First-principles data

Crystal & Space group & System & Theory & m$_{h}$* (G0W0, lightest direction) [m_e] & Maximum directional hole effective mass (G₀W₀) [m_e] & Assured valence-band density of states effective mass in the G0W0 approximation [m_e] & p-type Fermi surface complexity factor N$_{v}$*K* from G0W0 & Assured N$_{v}$*K* for holes from single-shot GW \\
\hline
ZnBeSe$_{2}$ & Pmn2$_{1}$, no. 31 & start: r²SCAN, carriers: holes & G₀W₀@r2SCAN & 0.27 & 2.94 & 0.72 & 1.3 & 1.3 \\
β-carborundum & - & start: r²SCAN, carriers: holes & G₀W₀@r2SCAN & 0.67 & 0.67 & 2.66 & 7.9 & 7.9 \\